Simulation summary

Compound, Symmetry, System, Method, Calculated band gap [eV], experiment
Cs4Pt2S2SeTe, Cm, pressurized to 4 GPa, WC, 0.94, -
BLaRu2Si2, P4/mmm, using the LaRu2Al2B cell parameters, SCAN, 0.00, -
AgInTe2, I-42m, -0.5% biaxial strain in the (110) plane, evGW0@r2SCAN, 1.92, "unstrained AgInTe2 (chalcopyrite, I-42d): band gap 0.97 eV (300 K)"
MnP-type tungsten monophosphide, -, -, HSEsol, 0.00, "band gap 0 eV (B31, a metal, no gap)"
Hf2Se6Ti, P-3m1, -, HSE06+D3(BJ), 0.37, -
ordered Si0.5Ge0.5O2, P1, +0.5% biaxial strain parallel to (100), HSE06, 6.40, -
Hf3CN2, Immm, on the lattice of Ti3CN2, HSE06, 0.00, -
BeZnTe2, P-4m2, -1.6% uniaxial strain along [110], HSE12s, 2.46, -
CdMg2N2, C2/m, -, LDA, 0.22, -
discandium carbide (Sc2C), I4_1/amd, -, r²SCAN, 0.00, -
GeInPt6, I-42m, -, r²SCAN, 0.00, -
Ti5W, P-1, -, HSE06, 0.00, -
InZr2, I4/mmm, -, SG4, 0.00, -
Rb2CdZnP2, P-6m2, -, PBEsol0, 1.58, -
ordered Ga0.75Al0.25N, P-43m, under uniaxial strain of +0.8% in the [001] direction, DD-RSH-CAM, 4.05, "Ga0.75Al0.25N (alloy): optical gap 4.2 eV (film, nanostructure, 10 K, approximate absorption edge, waveguide layer in GaN quantum dot heterostructure, photoluminescence excitation)"
MgPb3Se2Te2, R3m, "+2% biaxial strain parallel to (10-10), zero out-of-plane strain", DSH+SOC, 0.54, -